DFT results

P-doped InGaZnO4 (R3m, 11.1% of Ga sites substituted, 1.4×10²¹ cm⁻³), host crystal with unmixed Ga and Zn layers at its undoped r2SCAN lattice constants, regularly spaced neutral dopants on sites with mirror symmetry only, without spin-orbit effects | HSE06 on r2SCAN geometries (remark: not checked against measurements) | calculated undoped host band gap: 2.995 eV
(2×1)-reconstructed silicon (100) surface with one fluorine atom bonded to each dimer atom, one impact of a neutral 25 eV Cl atom, straight down the normal, aimed 1.31 Å off the Si atom sitting 2.5 Å below the top and 0.63 Å off the Si atom sitting 3.9 Å below the top, slab at 0 K, depth measured downward from the host's highest atom, negative above | r2SCAN molecular dynamics (remark: one trajectory, not a mean) | projectile depth d(t = 0.8 fs): -3.98 Å | projectile depth d(t = 6.2 fs): -3.35 Å | projectile depth d(t = 11.6 fs): -2.72 Å | projectile depth d(t = 17 fs): -2.09 Å | projectile depth d(t = 22.4 fs): -1.46 Å | projectile depth d(t = 27.9 fs): -0.83 Å
amorphous In-Ga-Zn oxide (In:Ga:Zn = 3:1:2), O atom (bonded to 2 In and 2 Zn; to 1 In and 3 Zn without the defect; 2.88 Å from the defect) at an O vacancy (charge +2; the missing O was bonded to 2 In, 1 Ga and 1 Zn; nearest metals In at 1.9 Å, Ga at 2.0 Å, In at 2.6 Å, In at 2.9 Å and Zn at 3.2 Å) | r²SCAN (remark: such values missed their lab check; a learned potential made the glass; includes a lasting rearrangement of the glass) | nuclear quadrupole coupling constant C_Q of ¹⁷O: -1.90 MHz | electric field gradient asymmetry parameter: 0.52
monoclinic HfO2, Ca_Hf–N_O pair, charge +1, spin 1, on the O site with 3 Hf at a mean 2.08 Å, about C1 symmetry, nucleus: O with 3 Hf at 2.07 to 2.12 Å, 2.55 Å from the atom with the most spin | HSE | ¹⁷O principal hyperfine coupling constant (smallest in magnitude): -3.69 MHz | principal component of A(¹⁷O) with the second-largest magnitude: -3.84 MHz | ¹⁷O principal hyperfine coupling constant (largest in magnitude): -19.2 MHz | core-polarization contribution to the ¹⁷O isotropic hyperfine coupling constant: 4.10 MHz
amorphous oxide with a metal composition of In:Ga:Zn = 1:2:1, O atom (neighbours Ga at 1.82 Å (which has 4 O), In at 2.11 Å (5 O), In at 2.18 Å (5 O); 3.09 Å from the defect) at an O vacancy (charge 0; the missing O was bonded to 2 In and 1 Ga; nearest metals Zn at 1.5 Å, Ga at 1.8 Å, In at 2.2 Å, In at 2.4 Å and In at 3.7 Å), broadening of 1 eV, energy axis shifted so the ZnO peak matches experiment | LAK with a full core hole on r2SCAN geometries (remark: such values missed their lab check; a learned potential made the glass) | O K-edge onset energy (σ = 0.25 Mb): 531.86 eV | normalized first moment of the O K-edge XAS spectrum over 528–548 eV: 538.06 eV | X-ray absorption peak energy Ep (O K edge, 1st of 2 peaks): 533.1 eV | O K-edge NEXAFS peak energy (2nd peak out of 2): 536.2 eV
one palladium atom incorporated on the titanium sublattice of TiSi at 5.1 Å below the Si/Ti-terminated (210) face, in the b < c < a setting | r2SCAN+rVV10 on rescaled rev-vdW-DF2 geometries (remark: the same calculation in rev-vdW-DF2 missed its lab check on pure metals) | energy to replace one titanium atom with palladium using the elemental solids as reservoirs: 1.92 eV
SiMe3Cl adsorbed on GaN(0001), with H on three in four of the top Ga atoms, molecular adsorbate, areal density 0.95 nm⁻² | HSE06-D3//r2SCAN+rVV10 (remark: not checked against measurements; the slab has an unscreened polarization field; at best metastable, as a reacted form is lower in r2SCAN+rVV10; a bond of the surface opens) | adsorbate binding energy Eb (more negative = stronger binding): -1.18 eV
CH3NHC* → CH2NHC* + H* on Co/Si-terminated CoSi2(110) | harmonic transition-state theory on RPBE//rev-vdW-DF2 | log₁₀ of the forward rate constant kf (s⁻¹) at 200 °C: -2.0 | log₁₀ of the forward rate constant kf (s⁻¹) at 300 °C: 0.4 | log₁₀ of the forward rate constant kf (s⁻¹) at 400 °C: 2.2 | log10 of the site-normalized backward rate constant in s⁻¹ at unit coverages, 300 °C: 5.8
pristine (111) facet of Al, ordered monolayer of the amine C8H19N (R-NH2 → RNH2*, R = octyl), Γ = 3.63 molecules nm⁻², 1/cell | optB88-vdW on rev-vdW-DF2 geometries (remark: not checked against measurements; noisy by about 0.05 eV) | bare-substrate work function: 4.22 eV
α-Al2O3 in R-3c, vanadium (V, which isn't a vacancy) on Al's site, charge -1, spin 3/2, about C3 symmetry, nucleus: O with 3 Al at 1.81 to 1.96 Å and 1 V at 2.08 Å, 2.08 Å from the atom with the most spin, mean of 3 alike | HSE | ¹⁷O principal hyperfine coupling constant (smallest in magnitude): -0.15 MHz | principal component of A(¹⁷O) with the second-largest magnitude: 0.74 MHz | ¹⁷O principal hyperfine coupling constant (largest in magnitude): 2.12 MHz | core-polarization contribution to the ¹⁷O isotropic hyperfine coupling constant: 0.24 MHz
(001)-oriented polar orthorhombic Hf0.5Zr0.5O2 (space group Pca2_1) between short-circuited titanium-terminated TiN(111) electrodes, 8 cation planes thick, ordered alloy, rock-salt TiN strained to fit the film, abrupt single-domain model, polarization counted from cubic fluorite, with W in place of all the outermost cations and 1 O added for each outermost cation at its top interface, polarized away from the top interface | LDA on r2SCAN+rVV10 geometries (remark: the same calculation in HSE06 missed its lab check; the film became distorted at an interface) | electron SBH at the interface on the tail side of the polarization vector: 1.91 eV | n-type Schottky barrier with polarisation pointing towards the interface: 0.24 eV | φBp at the interface where P points from the electrode into the film: 2.06 eV | hole SBH at the interface on the head side of the polarization vector: 3.73 eV
reaction N(CH3)2* → CH3N* + CH3* on Al-terminated D0₂₃-ZrAl3(110) | r2SCAN+rVV10//rev-vdW-DF2 (remark: the same calculation in rev-vdW-DF2 missed its lab check) | transition-state energy relative to the adsorbed reactant: 2.31 eV